Formula & Symmetry & Case & Functional & Remark & Result \\
\hline
wurtzite AlN & - & B substitutional on Al, charge +1, spin 1/2, about Cs symmetry, nucleus: N with 4 Al at 1.88 to 1.91 Å, 2.91 Å from the atom with the most spin, mean of 2 alike & DFT-HSE06 & - & ¹⁴N isotropic hyperfine coupling constant 3.48 MHz; dipolar hyperfine coupling T of ¹⁴N (A∥ = A$_{iso}$ + 2T) 2.26 MHz; ¹⁴N NQCC 0.09 MHz; net unpaired spin inside the atomic Voronoi polyhedron 0.038 electrons; integrated s spin density inside the atomic PAW sphere 0.002 electrons; p contribution to the site's PAW-sphere spin magnetisation 0.029 electrons \\
Si-N bond breaking by acid hydrolysis (H$_3$O⁺ in water, Si3N4 cluster model SiF$_3$-N(SiH$_3$)$_2$) & - & microsolvated by 3 extra waters, 1 mol/L etchant, associative route & ωB97M-V/C-PCM//B3LYP-D4 & this method missed its lab check & ΔG$_{RC}$ relative to isolated reactants (T = 25 °C) 45.9 kJ/mol; Gibbs energy of activation Δ‡G for TS1 measured from the isolated reactants (formation of the Si-O bond, 25 °C) 65.8 kJ/mol; ΔG(INT1, adduct) at 25 °C relative to separated reactants 72.2 kJ/mol; G$_{rel}$ of intermediate 2 (adduct, 25 °C, reference: reactants at infinite separation) 83.6 kJ/mol; relative Gibbs energy of the third transition state (hydrogen transfer, 25 °C, separated reactants = 0) 87.1 kJ/mol; free energy of adduct intermediate IM3 with respect to the isolated reactants at 25 °C 45.5 kJ/mol \\
perovskite phase of KNbO$_3$ & - & monoclinic Cm film, (001) epitaxy, isotropic in-plane strain -1%, pseudocubic b ≥ a & DFT-PBEsol & not checked against measurements; functionals give different space groups; the cell is polar, so this may be a frozen ferroelectric's response & ionic polarization calculated from formal charges 25.4 μC/cm² \\
HfO$_2$:Sr (Pca2₁, 3.12% cation-site substitution, 1.56% of O sites vacant for charge balance) & - & uniform cation-plane-crossing switching path through Pbcm (oxygen crosses), (001) film, ε$_{biax}$ = -3%, one quasirandom Hf$_{31}$SrO$_{63}$ cell & r2SCAN+rVV10 & - & anion switching displacement relative to the cations (mean) 0.665 angstrom; effective charge of an anion over its travel -1.95 e \\
rock-salt ZrN & Fm-3m & O migration by the interstitial mechanism, path: the lowest for long-range travel & DFT-PBEsol & not checked against measurements & barrier height for migration 2.44 eV; activation volume for migration (positive when the barrier increases with pressure) 3.1 Å³; rate of change of the diffusion barrier with equibiaxial tensile strain in the (001) plane, lowest value over orientations -418 meV/%; biaxial strain sensitivity of the activation energy for migration, (001) plane, tension positive, signed maximum over orientations 83 meV/%; lower limit over orientations of the slope of hopping barrier versus tensile strain, uniaxial loading along [100] -175 meV/%; largest (most positive) strain coefficient of the migration energy among orientations, under uniaxial tension along [100] 244 meV/% \\
ZrAl & Cmcm & antisite disorder, long-range order parameter 0.75, where 1 is ordered and 0 random, atoms at rest, averaged over directions & LDA + Kubo-Greenwood on PBEsol geometries & not checked against measurements; a cell changed shape, which a film might not allow & residual (zero-temperature) resistivity 161 μΩ-cm \\
antipolar o-Hf$_{0.5}$Zr$_{0.5}$O$_2$ (Pbca) doped with 6.25 cat.% Ta and with N on 3.12% of the anion sites & - & unstressed, disorder represented by a single Hf$_{15}$Zr$_{15}$Ta$_2$O$_{62}$N$_2$ quasirandom cell & r2SCAN+rVV10 & - & average Bader charge per Ta atom 2.96 e; average Bader charge per Hf atom 2.73 e; average Bader charge per Zr atom 2.68 e; average Bader charge per N atom -1.64 e; average Bader charge per O atom -1.35 e \\
InGaZnO$_4$ & P2/m & Hf–vacancy complex (Hf$_{\mathrm{In}}$–Va$_{\mathrm{Zn}}$), Ga and Zn ordered in rows, charge 0, spin 1/2, on the In site with 6 O at a mean 2.19 Å, about C1 symmetry, nucleus: O with 1 Ga at 1.89 Å and 1 Zn at 1.99 Å, with the most spin & DFT-HSE06 & this charge is never the stable one & ¹⁷O A-tensor eigenvalue of smallest magnitude 79.9 MHz; principal component of A(¹⁷O) with the second-largest magnitude 81.2 MHz; largest-magnitude principal value of the ¹⁷O hyperfine tensor -303 MHz; core-polarisation term of the isotropic ¹⁷O HFCC 110 MHz \\
dissociative ionization of gaseous ZrO(OH)$_2$ into Zr(OH)$_2$ + O⁺ + 2 e⁻ by electron impact & - & - & ωB97M-V//ωB97X-D3(BJ) & not checked against measurements; a ground state's spin is unsure & E$_{th}$ (thermochemical, 0 K) 21.30 eV \\
methylated amorphous SiO$_2$ with 2.8 Si-CH$_3$/nm² and 1.4 OH/nm² (model of SiOCH) & - & reaction C4H11O3Si* + H* → C4H10 + H2O3Si* at a full inhibitor layer of butyltrihydroxysilane (bound by Si(nBu)(OH)3 → SiC4H11O3* + H*; 2.8 per nm²), simulation cell cross-section 1.45 nm² & transition-state theory on optB88-vdW//r2SCAN+rVV10 & r2SCAN+rVV10 missed its lab check on layers' densities and losses; one patch of a glass that a learned potential made; the slab may have a lower form & log10 of the net turnover frequency in s⁻¹ at 150 °C, neglecting competing reactions -16.8; log10 of the net turnover frequency in s⁻¹ at 250 °C, neglecting competing reactions -11.1; log10 of the net turnover frequency in s⁻¹ at 350 °C, neglecting competing reactions -7.3; log10 of the net turnover frequency in s⁻¹ at 450 °C, neglecting competing reactions -4.5 \\
neutral Hf atom interacting with a neutral Re atom in vacuum & - & Hf → Re (at rest), vs. E$_{lab}$, classical scattering on the repulsive part of V(r), lowest state found & scalar-relativistic r2SCAN & not checked against measurements & −(1/N)(dE/dx)_n at E = 196 eV 481 eV Å²; −(1/N)(dE/dx)_n at E = 588 eV 1000 eV Å²; −(1/N)(dE/dx)_n at E = 1959 eV 2050 eV Å²; −(1/N)(dE/dx)_n at E = 5876 eV 3680 eV Å² \\
the gas-phase reaction Ca(NMe2)2 → Ca(NMe2) + NMe2 & - & - & a collision-limit estimate on PBE0-D3(BJ) & not checked against measurements & log10 of an upper bound on the high-pressure rate constant in s⁻¹ at 200 °C -8.2; log10 of an upper bound on the high-pressure rate constant in s⁻¹ at 300 °C -3.5; log10 of an upper bound on the high-pressure rate constant in s⁻¹ at 400 °C -0.1 \\
(0001) slab in vacuum with 6 cation layers cleaved from bulk wurtzite ZnO (space group P6_3mc) & - & bare, faces named by its polarization as cut & one-shot HSE06 on r2SCAN+rVV10 orbitals and geometries & not checked against measurements; the film left that phase as it relaxed, and what it became depends on the search; the k-mesh can miss a band edge & ionization potential (IP) on the positive-polarization side 6.47 eV; ionisation energy at the polarisation's negative face 6.46 eV; E$_{ea}$ (positively polarised face) 3.45 eV; electron affinity (EA) on the face with negative polarisation charge 3.44 eV; calculated energy band gap (counting any surface states) 3.0 eV \\
rhombohedral GeTe & - & As substitutional on Te, growth conditions chosen to minimise the dopant's formation energy, chemical potentials of -0.07 eV (As) and -0.04 eV (Te) referenced to the elements & r2SCAN+rVV10 with HSE06 band edges + a hydrogenic model with r2SCAN's band mass & not checked against measurements & formation energy E$_f$ of the defect with charge 0 for a Fermi level at the top of the valence band 0.57 eV \\
initially bare RuAl(110), after adsorbing 4.0 N per nm² & - & 1.00 nm² cell & r2SCAN+rVV10 & r2SCAN+rVV10's magnetism here may be an artefact; this method missed its lab check on level shifts & vacuum level relative to the Fermi level 5.28 eV; ΔΦ relative to the unmodified surface 0.44 eV \\
interstitial O$_2$ molecule in 2:1:1 amorphous In-Ga-Zn oxide (ratio In:Ga:Zn) & - & at a site beside a void where it rests at charge 0 as a triplet O2 molecule, with O bonded to no metal, and O bonded to Zn at 2.38 Å, In at 2.63 Å, Fermi level at the conduction band minimum, against O2 gas & HISS & a learned potential made the glass; not checked against measurements, and a related check on crystals missed; without dispersion; one site in one model & defect formation energy E^f[X^q] for q = 0 1.25 eV; defect formation energy E^f[X^q] for q = -1 0.28 eV; defect formation energy E^f[X^q] for q = -2 -1.05 eV \\
monoclinic ZrO$_2$ (P21/c) with compensating vacancies on 3.12% of the O sites and 12.5 cat.% La successively filling adjacent cation planes perpendicular to the b axis of the polar phase & - & fully relaxed Zr$_{28}$La$_4$O$_{62}$ supercell & DFT-PBEsol & not checked against measurements & orientationally averaged ε$_∞$ 5.22 \\
an isolated pair of neutral Y and Ba atoms & - & lowest electronic state found, spin-unrestricted & scalar-relativistic r2SCAN & - & net number of unpaired electrons at 0.35 Å 1; net number of unpaired electrons at 0.4 Å 1; net number of unpaired electrons at 0.45 Å 1; net number of unpaired electrons at 0.5 Å 5; net number of unpaired electrons at 0.6 Å 1; net number of unpaired electrons at 0.7 Å 3 \\
F interstitial in 3:2:1 (In:Ga:Zn) amorphous In-Ga-Zn oxide & - & Fermi energy at E$_C$, chemical potential set by ½F$_2$ & DFT-HSE06 & a learned potential made the glass; not checked against measurements & formation energy spread (1σ) over sites at charge -1 0.27 eV \\
In-Ga-O in the amorphous phase (In:Ga at. ratio 1:5) & - & Ga atom (bonded to 5 O at 1.91 to 2.02 Å), defect-free, melt-quenched sample 2 & r2SCAN with semicore states & such values missed their lab check; a learned potential made the glass & C_Q(⁷¹Ga) 16.1 MHz \\
Ru(0001)-(2×2) with 0.25 ML of O in hcp sites & - & surface Ru atom (bonded to H and 9 Ru, and to C of the adsorbate; 1.2 Å below the adsorbate-free surface's top heavy atom) beside intact adsorbed (benzene)(1,3-cyclohexadiene)ruthenium, θ = 0.99 nm⁻² & RPBE ΔSCF on r2SCAN+rVV10 geometries & its lab check passed, but had no case like this & ruthenium 3d5/2 electron binding energy below the Fermi level after calibration against a single experimental peak 279.62 eV; Ru 3d5/2 binding energy shift relative to the substrate peak -0.38 eV \\
Ge(111), with one H on each top Ge atom & - & etch step (*Ge)SiHF2 + HCl(g) → *GeH + SiHClF2(g) (HCl breaking the last Si-Ge back bond), 1.25 nm² cell & HSE06-D3(BJ)//r2SCAN+rVV10 with a CCSD(T) cluster correction & r2SCAN+rVV10 missed its lab check on barriers & E$_a$ (from the adsorbed state) 1.65 eV; barrier height relative to the separated reactants 1.45 eV; reverse barrier from the adsorbed products 2.34 eV \\
Ge-Ge bond cleavage in Ge(GeH$_3$)$_2$F-GeH$_3$ (a cluster model of germanium) by HF$_2$⁻ in aqueous solution & - & microsolvated by 3 extra waters, 1 mol/L etchant, associative route & ωB97M-V/C-PCM//B3LYP-D4 & this method missed its lab check; in ωB97M-V/SMD it lies below a neighboring minimum, so is no barrier from that side & Gibbs energy of the second transition state relative to the separated reactants (Ge-F forms, Ge-Ge breaks and H transfer, 25 °C) 119.8 kJ/mol; relative Gibbs energy of the third transition state (hydrogen transfer, 25 °C, separated reactants = 0) 123.9 kJ/mol \\
aqueous half-reaction [Ir(OH)5(H2O)]⁻ + e⁻ ⇌ [Ir(OH)5(H2O)]²⁻ & - & - & ωB97M-V/C-PCM//B3LYP-D4 with no outer waters and a literature proton hydration energy & the same calculation in ωB97M-V/SMD missed its lab check & E⁰ vs. standard hydrogen electrode -0.70 V \\